{"compound": "LiLuS2", "space_group": "I4_1/amd, tetragonal", "method": "PBEsol", "hole mass (harmonic mean over directions) [m_e]": 0.504, "shear modulus (Hill average) [GPa]": 43.93, "Young's modulus (Hill average) [GPa]": 106.8, "elastic constant C11 [GPa]": 176.7, "elastic constant C12 [GPa]": 30.77, "elastic constant C13 [GPa]": 24.82}
{"compound": "Sr2ZnAl7", "space_group": "P-4m2", "method": "r²SCAN", "volume [Å³/atom]": 21.8}